| crystal | system | method | remark | result |
|---|---|---|---|---|
| short-circuited Ru(0001)/Hf$_{0.5}$Zr$_{0.5}$O$_{2}$(111)/Ru(0001) capacitor with a polar Pca2_1 film | 6 cation planes thick, ordered alloy, hcp Ru strained to fit the film, abrupt single-domain model, polarization counted from cubic fluorite, with Sr in place of all the outermost cations and 1 O removed for each outermost cation at its top interface, polarized away from the top interface, polarity named as it started, planes counted from the interface that the polarization points away from | r2SCAN+rVV10 | not checked against measurements; the film didn't stay uniform, so its phase and any polarization are only the starting ones | out-of-plane polar cation–anion displacement in cation layer 2 0.22 angstrom; out-of-plane polar cation–anion displacement in cation layer 3 0.12 angstrom; out-of-plane polar cation–anion displacement in cation layer 4 0.15 angstrom; out-of-plane polar cation–anion displacement in cation layer 5 0.14 angstrom; out-of-plane polar cation–anion displacement in cation layer 6 0.18 angstrom |
| a shorted capacitor of polar (Pca21) Hf0.5Zr0.5O2 (001) between Mo(110) electrodes | 8 cation planes thick, ordered alloy, bcc Mo strained to fit the film, abrupt single-domain model, polarization counted from cubic fluorite, polarized from bottom to top, with one O vacancy between cation planes 7 and 8 from the bottom, on a site that is threefold in the bulk, one per 79 Å², neutral cell, planes counted from the interface that the polarization points away from | r2SCAN+rVV10 | not checked against measurements | out-of-plane polar cation–anion displacement in cation layer 2 0.26 angstrom; out-of-plane polar cation–anion displacement in cation layer 3 0.28 angstrom; out-of-plane polar cation–anion displacement in cation layer 4 0.28 angstrom; out-of-plane polar cation–anion displacement in cation layer 5 0.28 angstrom; out-of-plane polar cation–anion displacement in cation layer 6 0.29 angstrom; out-of-plane polar cation–anion displacement in cation layer 7 0.28 angstrom |
| a shorted capacitor of polar (Pca21) ZrO2 (001) between Co-ended CoSi2(001) electrodes | 8 cation planes thick, fluorite-type CoSi2 strained to fit the film, abrupt single-domain model, polarization counted from cubic fluorite, polarized from bottom to top, with one O moved from the film's outermost layer into the electrode at the top interface, one per 53 Å², neutral cell, planes counted from the interface that the polarization points away from | r2SCAN+rVV10 | not checked against measurements | out-of-plane polar cation–anion displacement in cation layer 2 0.35 angstrom; out-of-plane polar cation–anion displacement in cation layer 3 0.36 angstrom; out-of-plane polar cation–anion displacement in cation layer 4 0.36 angstrom; out-of-plane polar cation–anion displacement in cation layer 5 0.36 angstrom; out-of-plane polar cation–anion displacement in cation layer 6 0.37 angstrom; out-of-plane polar cation–anion displacement in cation layer 7 0.39 angstrom |
| short-circuited Cr(110)/HfO$_{2}$(001)/Cr(110) capacitor with a polar Pca2_1 film | 8 cation planes, bcc Cr strained to fit the film, abrupt monodomain, fluorite (cubic) polarization reference, planes counted outward from the interface P points away from | r2SCAN+rVV10 | not checked against measurements; the electrode is strained by up to 5.4% | out-of-plane polar cation–anion displacement in cation layer 2 0.28 angstrom; out-of-plane polar cation–anion displacement in cation layer 3 0.29 angstrom; out-of-plane polar cation–anion displacement in cation layer 4 0.29 angstrom; out-of-plane polar cation–anion displacement in cation layer 5 0.30 angstrom; out-of-plane polar cation–anion displacement in cation layer 6 0.30 angstrom; out-of-plane polar cation–anion displacement in cation layer 7 0.30 angstrom |